Computed values

crystal & symmetry & system & theory & result \\
\hline
TiHf₂N & Immm & (105) slab & r2SCAN+rVV10 & work function 3.44 eV \\
GaZnAsS & R3m & (112̄0) slab & DFT (r2SCAN) & VBM depth below vacuum 5.53 eV \\
CoAl3 & P63/mmc & - & DFT (r2SCAN) & ρ 4.22 g/cm³; ΔE vs. competing phases -1 meV/atom; cohesive energy Ec 4.24 eV atom⁻¹; density of states at the Fermi level 0.17 per eV per atom \\
IrSi7O16 & C2 & - & r2SCAN0 & E_f -2.71 eV atom⁻¹ \\